(110) Ru₂Co₂NiSi₁₀ surface (C2/m), film thickness 9.1 Å
functional: WC
density of states within about 0.2 eV of the Fermi level: 0.415 states/eV per atom